Calculated properties

HfO<sub>2</sub> in Pca2<sub>1</sub>, polar orthorhombic cell, lattice parameters b < c < a, shear along [010] on (001), other stresses fully relaxed by r²SCAN (remark: this method missed its lab check) => ratio of ideal shear strength to shear modulus 0.095